compound; case; theory; remark; result
Si(100)-2×1:Cl, with a single Cl on every dimer atom; reaction Cl* + SiH4 → H* + SiH3Cl, 1.18 nm² cell; HSE06-D3(BJ)//r²SCAN+rVV10; r2SCAN+rVV10 missed its lab check on barriers; "Ea from the adsorbed state 1.53 eV; TS energy relative to separated reactants 1.36 eV"
α-cristobalite SiO2(101) with 4.9 F per nm²; ligand transfer F* + HI → I* + HF, which hands I to a top Si atom (originally bonded to 3 O and 1 F), 1.63 nm² cell; r²SCAN+rVV10; this method missed its lab check on barriers; "intrinsic activation energy (relative to the adsorbed reactant) 1.94 eV; TS energy relative to separated reactants 1.70 eV; barrier for the reverse step, starting from the adsorbed products 1.19 eV; overall barrier including desorption (largest rise from any state to a later one) 1.94 eV"
TiN(111), with a full layer of O in the places of the next N, and H on one O in three, carrying the product of Mo(CO)6 → Mo(CO)5* + CO; reaction Mo(CO)5* + H2 → Mo(CO)5(H2) (which leaves the surface), 0.93 nm² cell; RPBE//r²SCAN+rVV10; "not checked against measurements; the precursor's own reaction is doubtful"; "Ea from the adsorbed state 0.27 eV; TS energy relative to separated reactants 0.31 eV; reaction energy before product desorption, relative to the separated reactants -0.31 eV"
amorphous Al₂O₃ with 7.2 OH/nm²; reaction O-H* + acetone → O-(acetone·H)*, 1.11 nm² cell; ωB97M-V//r²SCAN+rVV10; "r2SCAN+rVV10 missed its lab check on barriers; includes a surface proton's move; one patch of a glass that a learned potential made; the slab has a lower form"; Ea from the adsorbed state 1.37 eV
hydroxylated monoclinic ZrO₂(-111) with 4.5 bridging OH/nm²; "reaction O-Zr(C5H5)(NMe2)2* + H2O → O-Zr(C5H5)(NMe2)(OH)* + HNMe2 (co-reactant's ligand exchange; following O-H* + ZrCp(NMe2)3 → O-Zr(C5H5)(NMe2)2* + HNMe2; the grafted Zr is bonded to two O of the surface), 1.33 nm² cell"; r²SCAN+rVV10; "this method missed its lab check on barriers; a higher saddle may lie on the way; the barrier may be largely the molecule's release from another site"; "activation barrier from the adsorbed state 1.67 eV; transition state energy with respect to the isolated reactants 0.49 eV; ΔE‡_rev (adsorbed products) 0.81 eV"
clean a-InGaZnO₄; etch step HCl(g) → Cl (on 2 Zn) + H (on 1 O) (HCl splitting its H-Cl bond, starting over In and O), 1.16 nm² cell; r²SCAN+rVV10; "not checked against measurements; no saddle was found; one patch of a glass that a learned potential made"; forward activation energy, relative to the initial state (IS) 0.00 eV
bare C54-TiSi2(001); "reaction Ru(chd)(CO)3 → Ru(CO)3* + chd* (with further changes of bonds; Ru(chd)(CO)3 = tricarbonyl(1,3-cyclohexadiene)ruthenium), 1.57 nm² cell"; rev-vdW-DF2//r²SCAN+rVV10; "r2SCAN+rVV10 missed its lab check on barriers; a lower path may exist; includes a rearrangement of the surface; other bonds change too; the adsorbed molecule has a nearly broken bond; the slab has a lower form"; Ea from the adsorbed state 0.72 eV
clean (001) surface of germanium with 2×1 periodicity; reaction H2O(g) → OH* + H* (dissociative adsorption) at the two atoms of one dimer (bare Ge and bare Ge), 2.56 nm² cell; RPBE//r²SCAN+rVV10; r2SCAN+rVV10 missed its lab check on barriers; "activation barrier from the adsorbed state 0.91 eV; transition state energy with respect to the isolated reactants 0.72 eV; energy barrier of the reverse step 1.33 eV"
amorphous HfO₂ with 6.7 OH/nm²; reaction OH* + Hacac → acac* + H2O (Hacac = acetylacetone (enol)), 1.19 nm² cell; ωB97M-V//r²SCAN+rVV10; "r2SCAN+rVV10 missed its lab check on barriers; one patch of a glass that a learned potential made"; "Ea from the adsorbed state 0.47 eV; TS energy relative to separated reactants -1.05 eV"
clean W(110); "reaction MoCl5 → MoCl4* + Cl* at a full inhibitor layer of methanethiol (bound by MeSH → CH3S* + ½ H2; 8.1 per nm²), less one molecule per cell,, 1.48 nm² cell"; optB88-vdW//r²SCAN+rVV10; "not checked against measurements; the adsorbed precursor is ionized, so this holds only at about one per cell; the reference layer relaxed to a lower form"; Ea from the adsorbed state 1.29 eV
amorphous Si₂N₂O (1.7 NH₂/nm², 3.4 OH/nm², 3.4 NH/nm²); reaction N-H* + Hf(NMe2)4 → N-Hf(NMe2)3* + HNMe2 (Hf(NMe2)4 = tetrakis(dimethylamido)hafnium), 1.18 nm² cell; optB88-vdW//r²SCAN+rVV10; "r2SCAN+rVV10 missed its lab check on barriers; crowded by its periodic images; its edge-sharing tetrahedra may be unusually reactive; one patch of a glass that a learned potential made; the adsorbed molecule has a nearly broken bond; the saddle may be that of another motion; the slab has a lower form"; Ea from the adsorbed state 0.24 eV
otherwise H-covered Si(001)-2×1, with its top two layers of Ge; "reaction Cl* + H* → HCl(g) (recombinative desorption; both atoms leave one Ge atom) with both atoms from the first of two neighbouring top atoms that aren't dimerised (GeH-Cl and GeH-H), 2.36 nm² cell"; rev-vdW-DF2//r²SCAN+rVV10; r2SCAN+rVV10 missed its lab check on barriers; "barrier height 1.59 eV; ΔE‡_rev (adsorbed products) 0.67 eV"